Simulation summary

Compound; Symmetry; Functional; Result
Rb2FeF4; #139; HSE; "HSE06 band gap reduction on ferromagnetic spin alignment 0.34 eV; HSE06 band gap in the ferromagnetic state 3.25 eV"
PdInSn; #216; r²SCAN; magnetization M 0.0 μ_B/atom
Mg4TiSiO8; #11; r2SCANh; E_f -3.1 eV atom⁻¹
Hf2BeP2; #194; r²SCAN; E_f -1.0 eV atom⁻¹